Au9AgIn2 [P4/mmm, tetragonal], neutral In self-interstitial (In_{i}), 24-atom cell, from the pure elements; OFR2 (remark: doubtful: it includes the strain energy of another functional's geometry); formation energy: 2.78 eV
Ge2Bi2STe4 [R3m, rhombohedral], neutral Te-site vacancy (VTe) (next to 3 Ge), 36-atom cell, from the pure elements; HSE (remark: doubtful: it includes the strain energy of another functional's geometry); formation energy: 2.52 eV